According to r²SCAN+rVV10, harmonic, In8Bi7Sb [F-43m] has a lowest optical phonon at Γ (negative if imaginary) by r2SCAN of 20 cm⁻¹, a highest phonon at Γ without the LO shift by r2SCAN of 162 cm⁻¹, a lowest phonon among the waves that double the cell (negative if imaginary) by r2SCAN of 20 cm⁻¹, a most imaginary phonon (negative, or 0 if there is none) by r2SCAN of 0 cm⁻¹, a top of the phonon spectrum by r2SCAN of 166 cm⁻¹ and a mean phonon frequency by r2SCAN of 97 cm⁻¹.
At the r²SCAN+rVV10, harmonic level, Sr2(CN2)F2 [P-3m1, trigonal] shows a lowest optical phonon at Γ (negative if imaginary) by r2SCAN of 68 cm⁻¹, a highest phonon at Γ without the LO shift by r2SCAN of 2120 cm⁻¹, a lowest phonon among the waves that double the cell (negative if imaginary) by r2SCAN of -5 cm⁻¹ and a top of the phonon spectrum by r2SCAN of 2185 cm⁻¹.
At the r²SCAN, harmonic level, MgGa2GeN4 [Pmn21, orthorhombic] shows a lowest optical phonon at Γ (negative if imaginary) by r2SCAN of 140 cm⁻¹, a highest phonon at Γ without the LO shift by r2SCAN of 760 cm⁻¹, a lowest phonon among the waves that double the cell (negative if imaginary) by r2SCAN of 107 cm⁻¹, a most imaginary phonon (negative, or 0 if there is none) by r2SCAN of 0 cm⁻¹, a top of the phonon spectrum by r2SCAN of 799 cm⁻¹ and a mean phonon frequency by r2SCAN of 433 cm⁻¹.
At the r²SCAN+rVV10, harmonic level, antifluorite potassium sulphide shows a lowest optical phonon at Γ (negative if imaginary) by r2SCAN of 130 cm⁻¹, a highest phonon at Γ without the LO shift by r2SCAN of 176 cm⁻¹, a lowest phonon among the waves that double the cell (negative if imaginary) by r2SCAN of 67 cm⁻¹, a most imaginary phonon (negative, or 0 if there is none) by r2SCAN of 0 cm⁻¹, a top of the phonon spectrum by r2SCAN of 242 cm⁻¹ and a mean phonon frequency by r2SCAN of 130 cm⁻¹.
At the r²SCAN, harmonic level, Hf2TiN3 [I4/mmm, tetragonal] shows a lowest optical phonon at Γ (negative if imaginary) by r2SCAN of 123 cm⁻¹, a highest phonon at Γ without the LO shift by r2SCAN of 615 cm⁻¹, a lowest phonon among the waves that double the cell (negative if imaginary) by r2SCAN of 71 cm⁻¹, a most imaginary phonon (negative, or 0 if there is none) by r2SCAN of 0 cm⁻¹, a top of the phonon spectrum by r2SCAN of 653 cm⁻¹ and a mean phonon frequency by r2SCAN of 340 cm⁻¹.
According to r²SCAN, harmonic, Ba3Ti2O7 [Fmm2, orthorhombic] has a lowest optical phonon at Γ (negative if imaginary) by r2SCAN of 79 cm⁻¹, a highest phonon at Γ without the LO shift by r2SCAN of 616 cm⁻¹, a lowest phonon among the waves that double the cell (negative if imaginary) by r2SCAN of 36 cm⁻¹, a most imaginary phonon (negative, or 0 if there is none) by r2SCAN of 0 cm⁻¹, a top of the phonon spectrum by r2SCAN of 755 cm⁻¹ and a mean phonon frequency by r2SCAN of 295 cm⁻¹.
At the r²SCAN, harmonic level, HfCuGa [P63/mmc] shows a lowest optical phonon at Γ (negative if imaginary) by r2SCAN of -113 cm⁻¹, a highest phonon at Γ without the LO shift by r2SCAN of 257 cm⁻¹, a lowest phonon among the waves that double the cell (negative if imaginary) by r2SCAN of -62 cm⁻¹, a most imaginary phonon (negative, or 0 if there is none) by r2SCAN of -113 cm⁻¹ and a top of the phonon spectrum by r2SCAN of 266 cm⁻¹.
According to r²SCAN, harmonic, tricadmium silicate [P-43m, cubic] has a lowest optical phonon at Γ (negative if imaginary) by r2SCAN of 90 cm⁻¹, a highest phonon at Γ without the LO shift by r2SCAN of 938 cm⁻¹, a lowest phonon among the waves that double the cell (negative if imaginary) by r2SCAN of -24 cm⁻¹, a most imaginary phonon (negative, or 0 if there is none) by r2SCAN of -24 cm⁻¹ and a top of the phonon spectrum by r2SCAN of 990 cm⁻¹.
According to r²SCAN, harmonic, CaSc2H7 [I4/mmm, tetragonal] has a lowest optical phonon at Γ (negative if imaginary) by r2SCAN of 111 cm⁻¹, a highest phonon at Γ without the LO shift by r2SCAN of 1383 cm⁻¹, a lowest phonon among the waves that double the cell (negative if imaginary) by r2SCAN of -165 cm⁻¹, a most imaginary phonon (negative, or 0 if there is none) by r2SCAN of -165 cm⁻¹ and a top of the phonon spectrum by r2SCAN of 1476 cm⁻¹.
At the r²SCAN, harmonic level, MoRu2 [C2/m, monoclinic] shows a lowest optical phonon at Γ (negative if imaginary) by r2SCAN of 101 cm⁻¹, a highest phonon at Γ without the LO shift by r2SCAN of 252 cm⁻¹, a lowest phonon among the waves that double the cell (negative if imaginary) by r2SCAN of 78 cm⁻¹, a most imaginary phonon (negative, or 0 if there is none) by r2SCAN of 0 cm⁻¹, a top of the phonon spectrum by r2SCAN of 253 cm⁻¹ and a mean phonon frequency by r2SCAN of 176 cm⁻¹.
According to r²SCAN, harmonic, CrB-type scandium monosilicide has a lowest optical phonon at Γ (negative if imaginary) by r2SCAN of 194 cm⁻¹, a highest phonon at Γ without the LO shift by r2SCAN of 394 cm⁻¹, a lowest phonon among the waves that double the cell (negative if imaginary) by r2SCAN of 97 cm⁻¹, a most imaginary phonon (negative, or 0 if there is none) by r2SCAN of 0 cm⁻¹, a top of the phonon spectrum by r2SCAN of 399 cm⁻¹ and a mean phonon frequency by r2SCAN of 255 cm⁻¹.
According to r²SCAN+rVV10, harmonic, Ag2Ga2Te3Se [C2] has a lowest optical phonon at Γ (negative if imaginary) by r2SCAN of 24 cm⁻¹, a highest phonon at Γ without the LO shift by r2SCAN of 225 cm⁻¹, a lowest phonon among the waves that double the cell (negative if imaginary) by r2SCAN of 24 cm⁻¹, a most imaginary phonon (negative, or 0 if there is none) by r2SCAN of 0 cm⁻¹, a top of the phonon spectrum by r2SCAN of 242 cm⁻¹ and a mean phonon frequency by r2SCAN of 122 cm⁻¹.
At the r²SCAN, harmonic level, Zr3Cu4Ge4 [Immm, orthorhombic] shows a lowest optical phonon at Γ (negative if imaginary) by r2SCAN of 40 cm⁻¹, a highest phonon at Γ without the LO shift by r2SCAN of 270 cm⁻¹, a lowest phonon among the waves that double the cell (negative if imaginary) by r2SCAN of -38 cm⁻¹, a most imaginary phonon (negative, or 0 if there is none) by r2SCAN of -38 cm⁻¹ and a top of the phonon spectrum by r2SCAN of 284 cm⁻¹.
According to r²SCAN, harmonic, NaSnF5 [C2/c] has a lowest optical phonon at Γ (negative if imaginary) by r2SCAN of 23 cm⁻¹, a highest phonon at Γ without the LO shift by r2SCAN of 631 cm⁻¹, a lowest phonon among the waves that double the cell (negative if imaginary) by r2SCAN of -14 cm⁻¹ and a top of the phonon spectrum by r2SCAN of 678 cm⁻¹.